Calculated properties

We ran DFT-HSE06 on interstitial Cr in C (space group Fd-3m) and found that its shortest Cr–C separation, defect charge +2 is 1.74 angstrom, its shortest Cr–C separation, defect charge +1 is 1.73 angstrom, its shortest Cr–C separation, defect charge 0 is 1.72 angstrom and its shortest Cr–C separation, defect charge -1 is 1.76 angstrom.